First-principles data

Q: What does LDA give for ZnMg$_3$O$_4$ (#123) (-1.5% axial strain in the [100] direction)?
A: The energy relative to the unstrained cell is 2.161 meV/atom and the uniaxial stress, positive in tension is -4.795 GPa.